MgCd$_{2}$Zn$_{2}$Te$_{5}$ (space group Imm2, no. 44), +2% biaxial strain in the (001) plane, other dimensions held / GGA-PBEsol / theoretical smallest direct gap: 0.937 eV
HfZrTi2O8 (space group Pm) / RPBE / theoretical smallest direct gap: 2.968 eV
ordered PbS$_{0.2}$Te$_{0.8}$ (space group I4/mmm, no. 139), -1.5% uniaxial strain along [100] / revPBE / theoretical smallest direct gap: 0.549 eV
B3 ZnO, +1% biaxial strain in the (111) plane / HSE06@PBE / theoretical smallest direct gap: 2.291 eV; vs expt.: unstrained ZnO (zinc blende, F-43m): band gap 3.27 eV